Calculated properties

LiIn5Se8 [P4_332] by r2SCAN+rVV10 → magnetization M 0.00 μ_B/atom
LaAg16Ga8Al7Se32 [P-4] by r²SCAN → theoretical density 5.29 g/cm^3, signed distance to the hull of all other phases (positive above) 25 meV per atom, E_coh 3.46 eV atom⁻¹
Ba5Bi3(10-12) surface [P6_3/mcm] by r2SCAN+rVV10 → surface formation energy 0.56 J/m^2
RbKNa2Bi2Si2O7(CO3)2(001) surface [P-1] by HSE06, as a correction to r2SCAN+rVV10 → ionisation energy calculated with HSE06 4.52 eV, electron affinity χ calculated with HSE06 -0.51 eV
CuGeAsTe(001) surface [C2/m] by the study of adsorption in HSE06 (starting from r2SCAN+rVV10's structures) → energy of adsorption of COOH from the Heyd–Scuseria–Ernzerhof (HSE06) functional -0.61 eV, energy of adsorption of HCOO from the Heyd–Scuseria–Ernzerhof (HSE06) functional -0.54 eV, HSE06 adsorption energy difference (COOH minus HCOO) -0.07 eV
CsKAgSeBr [Cmc2_1] by r2SCAN+rVV10 → theoretical density 4.34 g/cm^3, signed distance to the hull of all other phases (positive above) 48 meV per atom, E_coh 3.06 eV atom⁻¹
Ba2CBi [Cc] by r2SCAN+rVV10 → formation energy per atom -0.77 eV atom⁻¹
RbGaF3 [P4/nmm] by r²SCAN → theoretical density 4.20 g/cm^3, signed distance to the hull of all other phases (positive above) 96 meV per atom, E_coh 3.99 eV atom⁻¹